Computed values

3C-SiC (F-43m), Ir on Si's site, charge +1; r²SCAN; Ir-C bond length (4 nearest C atoms) 1.99 angstrom; radial force constant kr between Ir and each of its 4 nearest C neighbours 11.4 eV/Å²